With r2SCAN, we obtain for an O atom (bonded to 1 In and 2 Ga; 2.82 Å from the defect) at an O vacancy (charge +2; the missing O was bonded to 1 In, 1 Ga and 1 Zn; nearest metals Ga at 1.9 Å, Zn at 2.1 Å, In at 3.0 Å, In at 3.1 Å and In at 3.4 Å) in amorphous In-Ga-Zn-O (In:Ga:Zn = 1:2:1) (remark: such values missed their lab check; a learned potential made the glass; the structure isn't a minimum in HSE06; includes a lasting rearrangement of the glass) a ¹⁷O C_Q of 5.84 MHz and an EFG asymmetry parameter η of 0.50.
Calculations on solid B3N9Cl6 (SMILES N#[N+]N1[B-](Cl)(Cl)N([N+]#N)[B-](Cl)(Cl)N([N+]#N)[B-]1(Cl)Cl) (molecular crystal, space group P21/c, 4 formula units per primitive cell) with PBE0-D4//rev-vdW-DF2 (remark: the same calculation in rev-vdW-DF2 missed its lab check on differences between like compounds; melting and decomposition are ignored; a very soft mode may overstate the entropy and pressure) yield a decimal logarithm of the saturated vapour pressure in Pa at 0 °C of 0.3, a decimal logarithm of the saturated vapour pressure in Pa at 25 °C of 1.7, a decimal logarithm of the saturated vapour pressure in Pa at 50 °C of 3.0, a decimal logarithm of the saturated vapour pressure in Pa at 100 °C of 4.9 and a subl. temp. (VP = 1 mmHg) of 306 K.
Calculations on the reaction W-O + NH3 → W-NH2 + H-O of one molecule with one W-O bond in amorphous-phase WO3 (at one 1.83 Å bond picked for a low product, with the attacked W bonded to 6 O, and the leaving O to 2 W at an angle of 112° to the bond) with r²SCAN on r²SCAN+rVV10 geometries (remark: not checked against measurements; a learned potential made the glass; other bonds change too; its cells are open ones, with large voids; the search is unsure in glasses with a metal) yield an encounter complex energy relative to the infinitely separated molecule and glass of -1.21 eV.
With PBEsol on rescaled r²SCAN geometries, we obtain for one carbon atom introduced into the amorphous Ta4N structure (in one cell, at the highest saddle of the easiest endless path, with nearby atoms Ta 2.03, Ta 2.04, Ta 2.25, Ta 2.26, Ta 2.28 Å away, without zero-point energy) (remark: not checked against measurements; the glass itself settled at a site, which makes this unsure; for H in metallic glasses such barriers are mostly above the measured ones; a learned potential made the glass) an activation energy of the diffusion coefficient of 2.38 eV.
Calculations on the reaction O(surface) + F2(g) → 2 F(surface) + 1/2 O2(g) on clean (001) surface of anatase TiO2 with 10.9 O nm⁻² exchanged for F at a ratio of 2 F per O (1.28 nm² cell) with rev-vdW-DF2//r²SCAN+rVV10 (remark: not checked against measurements; a rebuilt layer, which a real surface needn't reach; the starting surface has a lower form) yield a coverage-averaged reaction energy, 0 → this coverage of -4.31 eV.
With r2SCAN, we obtain for O_i at the a-SiO2/a-InGaZnO4 interface (model no. 2) (1.9 Å into the amorphous SiO2 from interface 2, bonded to 1 O at charge +1, bonded to 1 In + 1 Si at charge -2, Fermi level at the VBM of amorphous InGaZnO4, against O2 molecules) (remark: one site in one model; includes a wider rearrangement of the stack; the defect moves or rebonds away from this site; not converged with the cell's size; not checked against measurements) a formation energy for a defect charge of -1 of 2.29 eV and a formation energy for a defect charge of -2 of 2.65 eV.
Calculations on Ti on Ga's site next to Zn on Ga's site in beta-Ga2O3 (C2/m) (charge +1, spin 1/2, on the Ga site with 4 O at a mean 1.84 Å and the Ga site with 6 O at a mean 2.00 Å, about C1 symmetry) with PBEsol on HSE06 geometries yield an integrated spin density summed over all Ga sites of -0.02 electrons, an integrated spin density summed over all O sites of 1.00 electrons, an integrated spin density summed over all Ti sites of 0.00 electrons and an integrated spin density summed over all Zn sites of 0.01 electrons.
Calculations on the Mn impurity on the (0001) surface of Ru (P6_3/mmc, no. 194) (unreconstructed, with the B step (close-packed, with a triangular microfacet), on the vicinal (01-19) surface with terraces 10.5 Å wide on average, between A and B steps in turn, one Mn per 8.1 Å of step, with Mn in place of a top-layer Ru atom at the step's foot) with PBEsol yield a local magnetic moment on Mn of 1.9 Bohr magnetons.
Calculations on a near-interface H interstitial at Al2SiO5 on GaN(0001) (1.8 Å into the GaN from interface 1, the Ga face, (0001), of GaN against Al2SiO5, bonded to 1 N at charge +1, bonded to 1 Ga at charge -1, Fermi level at the VBM of GaN, against H2 molecules) with r2SCAN (remark: one site in one model; not checked against measurements) yield a formation energy for a defect charge of +1 of -0.63 eV.
With HSE06, we obtain for a Nb-for-Zr substitution in monoclinic ZrO2 (P2_1/c, no. 14) (charge -1, spin 1, about C1 symmetry, nucleus: O with 2 Zr at 2.01 to 2.09 Å and 1 Nb at 2.13 Å, 2.13 Å from the atom with the most spin) a ¹⁷O isotropic hyperfine coupling constant of 3.32 MHz, an axial component of the ¹⁷O hyperfine tensor, (A∥ − A_iso)/2 of 1.36 MHz, a ¹⁷O NQCC of -1.40 MHz, an EFG asymmetry parameter η of 0.39, a Voronoi atomic spin population ρ of 0.069 electrons and a local s-channel spin population (PAW-sphere projection) of -0.001 electrons.
Calculations on a Mn-for-Ti substitution in tetragonal SrTiO3 (charge -1, spin 2, about C1 symmetry, nucleus: O with 1 Ti at 1.93 Å, 1 Mn at 1.95 Å and 4 Sr at 2.62 to 2.87 Å, 1.95 Å from the atom with the most spin) with PBEsol on HSE06 geometries (remark: some of the distortion may be the host's own) yield a ¹⁷O isotropic hyperfine coupling constant of -3.26 MHz, an axial component of the ¹⁷O hyperfine tensor, (A∥ − A_iso)/2 of 1.03 MHz, a ¹⁷O NQCC of -2.59 MHz and a Voronoi atomic spin population ρ of 0.046 electrons.
With harmonic transition-state theory on rev-vdW-DF2, we obtain for the surface reaction SiI3N(C(CH3)(NCH3))(CH3)(ads) → SiI2N(C(CH3)(NCH3))(CH3)(ads) + I(ads) on CoSi2(110) (Co/Si termination) (remark: this method missed its lab check on barriers; the saddle has no imaginary mode on a rigid slab; DFT didn't follow the whole path) a base-10 logarithm of the per-site reverse rate constant in s⁻¹ at 300 °C and unit coverages of -8.0 and a log10 of the reactive uptake coefficient per gas-surface collision at T = 300 °C of -0.6.
With PBEsol on r²SCAN geometries, we obtain for Nb at an W site in a-WSi2 (mean over sites) (remark: not checked against measurements; a learned potential made the glass) an E_sub with μ_Nb and μ_W set to the bulk elements of -0.57 eV.
Calculations on a short-circuited TiN(111)/Hf0.5Zr0.5O2(001)/TiN(111) capacitor with a polar Pca2_1 film and Ti-terminated electrodes (8 cation planes thick, ordered alloy, rock-salt TiN strained to fit the film, abrupt single-domain model, polarization counted from cubic fluorite, with 1/2 O added and 1/2 H added for each outermost cation at its top interface, polarized away from the top interface, planes counted from the interface that the polarization points away from) with r²SCAN+rVV10 (remark: not checked against measurements; the film became distorted at an interface) yield an out-of-plane polar displacement of cations relative to anions in cation layer 7 of 0.18 Å.
Calculations on the reaction Ni(dmap)2* → Ni(dmap)* + dmap* on Al/Ni-terminated NiAl(110) precovered with 1.8 dmap per nm² (1.64 nm² cell, dmap: 1-dimethylamino-2-propoxide) with r²SCAN+rVV10//rev-vdW-DF2 (remark: the same calculation in rev-vdW-DF2 missed its lab check on clean surfaces' barriers; the layer rearranges into a higher form than its reference, and a lower one may exist; the search may have missed a lower arrangement of the layer; the clean surface was searched harder than the layer; DFT didn't follow the whole path; it binds differently on the clean surface; the clean surface's value is doubtful) yield a ΔΔE_TS (covered − clean, each vs. gas phase) of 1.12 eV.
With harmonic transition-state theory on optB88-vdW//rev-vdW-DF2, we obtain for the reaction Al(CH3)2Cl* → Al(CH3)2* + Cl* on Al-terminated θ-CuAl2(001) precovered with 8.2 Cl per nm² (1.46 nm² cell) (remark: the same calculation in rev-vdW-DF2 missed its lab check on clean surfaces' barriers; the surface itself rearranges; the layer rearranges into a higher form than its reference, and a lower one may exist; only an estimate, as no saddle converged; may be too fast, as any rise to the separated fragments isn't counted) a log10 of the forward rate coefficient in s⁻¹ at 200 °C of -5.3, a log10 of the forward rate coefficient in s⁻¹ at 300 °C of -2.6, a log10 of the forward rate coefficient in s⁻¹ at 400 °C of -0.7 and a log10 of the reactive uptake coefficient at 300 °C, excluding site blocking by the layer of -14.5.
With BEEF-vdW on rescaled rev-vdW-DF2 geometries, we obtain for Rh substituting for one Mo atom 2.3 Å beneath the stepped Mo(321) surface (remark: the same calculation in rev-vdW-DF2 missed its lab check on pure metals) a substitutional formation energy E_form (Rh supplied by solid rhodium, Mo removed to solid molybdenum) of 0.82 eV and a segregation energy E_seg with respect to the same type of site at a depth of 4.0 Å (negative if this site is favoured) of 0.35 eV.
Calculations on a Zn atom (neighbours O at 1.93, 1.95 and 2.03 Å; H at 1.64 Å; nearest metal Zn at 2.58 Å; 1.64 Å from the defect) at interstitial H (charge -1; as H on metal; nearest metals Zn at 1.6 Å, Zn at 1.7 Å, Zn at 3.1 Å, Zn at 3.5 Å and Ga at 3.5 Å) in a-GaZnO (Ga:Zn = 1:5) with r2SCAN (remark: such values missed their lab check; a learned potential made the glass; usually not the lowest form at this charge; includes a lasting rearrangement of the glass; the sign means little, as η is near 1) yield a zinc-67 quadrupolar coupling C_Q of 17.8 MHz and an EFG asymmetry parameter η of 0.86.
Calculations on the Pt(001)/P4mm-PbTiO3(001)/Pt(001) junction in short circuit (17 cation planes thick, ending in TiO2, fcc Pt strained to fit the film, abrupt single-domain model, with Al in place of all the outermost cations at its top interface, polarized toward the top interface) with PBEsol on r²SCAN+rVV10 geometries (remark: not checked against measurements; carriers spilled into the film in r2SCAN+rVV10, so barriers and fields reflect a pinned band edge, not the interface) yield an electric field across the film thickness (negative when opposing the polarisation) of -2.3 MV/cm.
With HSE06-D3(BJ) on r²SCAN+rVV10 geometries, we obtain for a bilayer of ZrSSe (Se-Zr-S from the bottom) on HfSe2 midway between AbC AcB and AbC BaC stacking (sites lettered from the bottom, anions in capitals, strained to a common lattice) (remark: not checked against measurements) a potential step (top vacuum minus bottom vacuum) of 44.2 mV.
Calculations on the 8-formula-unit SrTiO3 perovskite supercell with 3 Nd substituted for Sr and 3 Al for Ti (one quasi-random cell, stress-free, space group P1) with HSE06 on r²SCAN+rVV10 geometries (remark: not checked against measurements; 4f levels left out) yield a calculated bandgap of 3.5 eV.
With ωB97M-V//r²SCAN+rVV10, we obtain for CF2 on fluorinated rutile GeO2(110) (5.6 terminal F and 5.6 bridging F per nm²) (coverage 0.93 per nm², intact) (remark: not checked against measurements; depends on the slab's thickness; at best metastable, as a reacted form is lower in r2SCAN+rVV10) an adsorption energy E_ads (negative = exothermic) of -0.26 eV.
Calculations on Ga on As's site next to Si on As's site in zinc-blende GaAs (F-43m) (charge 0, spin 1/2, about C1 symmetry, nucleus: Ga with 3 As at 2.43 to 2.47 Å and 1 Ga at 2.52 Å, 2.52 Å from the atom with the most spin) with PBEsol on HSE06 geometries (remark: sensitive to the k-mesh; the isotropic part lacks core polarization) yield an A_iso(⁶⁹Ga) of 166 MHz and an anisotropic part (A∥ − a_iso)/2 of the ⁶⁹Ga hyperfine interaction of 34.7 MHz.
Calculations on the Si–N bond-breaking reaction between OH⁻ and a cluster mimicking silicon nitride (SiF3-NHSiH3) under aqueous conditions (1 further explicit water, etchant at 1 mol/L, associative path) with r²SCAN-D4/SMD//B3LYP-D4 (remark: this method missed its lab check; with so few waters the barrier may be far off; ωB97M-V's Si-N barriers are far below those from measured etch rates) yield a free energy of activation ΔG_act (25 °C, max. rise from reactants or any prior minimum) of 59.6 kJ/mol and a decadic logarithm of the Eyring–Polanyi rate per bond in s⁻¹ at 25 °C with etchant at 1 mol dm⁻³ of 2.4.
Calculations on one impact of a neutral 25 eV Ar atom on bare (100) face of Ge with tilted dimers in p(2×2) periodicity (incident along the normal, on a line that passes 1.00 Å from Ge 1.6 Å below the top and 1.57 Å from Ge 3.0 Å below the top, slab at 0 K) with r²SCAN molecular dynamics (remark: not checked against measurements; not converged with the k-mesh; one trajectory, not a mean) yield a number of unrestored bonds in the slab between the remaining atoms, after relaxing of 6 and a number of bonds newly made in the slab between the atoms left, after relaxation of 10.
Calculations on the reaction O-GaMe2* + O3 → O-GaMe(OOOMe)* (oxidant's insertion; following O-H* + GaMe3 → O-GaMe2* + CH4; the grafted Ga is bonded to one O and one OH of the surface) on α-cristobalite SiO2(101) with 4.9 single silanols per nm² (1.63 nm² cell) with rev-vdW-DF2//r²SCAN+rVV10 (remark: not checked against measurements; a higher saddle may lie on the way; a lower path may exist; its electronic state is in doubt; one determinant describes ozone poorly; the saddle covers only a later part of the step; the saddle may be that of another motion) yield an activation barrier from the start of the path of 0.00 eV and an energy of the transition state above the separated reactants of -0.30 eV.
Calculations on an unsupported 1.06-nm-thick nanosheet with (110) faces, made of OsAl (Pm-3m, no. 221) (5 atomic layers, 300 K, current along [1-10]) with PBEsol + non-self-consistent spin-orbit coupling on rescaled r²SCAN geometries (remark: not checked against measurements) yield a width-normalized ballistic conductance of 11.0 G₀/nm, a ballistic conductance per unit cross-sectional area of 0.806 ×10¹⁵ S/m², a conductance per unit cross section relative to bulk in the ballistic limit of 0.645 and an electrical conductivity normalized to the bulk value for the same constant relaxation time of 0.476.
Calculations on C on Te's site in Bi3SbTe6 (R-3m) (an ordered alloy, on the 6c site with 3 Bi neighbours at a mean 3.07 Å) with HSE06 (remark: a lower state may be missing; spin-orbit coupling matters here, and is left out; this method missed its lab check) yield a transition level ε(-/2-) measured from the VBM of 0.24 eV and a transition level ε(-/2-) measured down from the CBM of 0.48 eV.
Calculations on non-polar orthorhombic (Pbcn) Hf0.75Zr0.25O2 with Ga on 12.5% of the cation sites and compensating vacancies on 3.12% of the O sites (stress-free, one quasi-random Hf21Zr7Ga4O62 cell) with r²SCAN+rVV10 yield an effective coordination number around O of 2.9 and an average bond distance of O to its bonded neighbors of 2.060 Å.
Calculations on oxygen vacancy near the SiO2/GaN(1-100) interface (0.7 Å into the amorphous SiO2 from interface 1, total charge +2, reaction: H in the O vacancy + H on a nearby anion → the vacancy + H2) with r²SCAN + harmonic transition-state theory (remark: one path at one site in one model; the H2 is bound to the site; only H's modes are counted, with one too many at the saddle; no tunnelling; not checked against measurements) yield a kH/kD for the forward reaction at 125 °C of 1.3, a kH/kD for the forward reaction at 400 °C of 1.2, a reverse-rate isotope ratio, H over D, at T = 125 °C of 0.7 and a reverse-rate isotope ratio, H over D, at T = 400 °C of 0.8.
With r²SCAN+rVV10, we obtain for O/Ag(110) (single adatom) (remark: not checked against measurements) an energy change on adsorbing an isolated atom on the surface (negative if bound) of -3.624 eV.
With r2SCAN, we obtain for an O atom (neighbours In at 2.10 Å (which has 6 O), In at 2.14 Å (5 O), In at 2.15 Å (6 O); 2.86 Å from the defect) at interstitial H (charge -1; as H on metal; nearest metals Zn at 1.6 Å, In at 1.9 Å, Zn at 2.2 Å, In at 3.2 Å and In at 3.2 Å) in amorphous In-Zn oxide (In:Zn = 1:1) (remark: such values missed their lab check; a learned potential made the glass; usually not the lowest form at this charge) a ¹⁷O C_Q of 5.30 MHz and an EFG asymmetry parameter η of 0.35.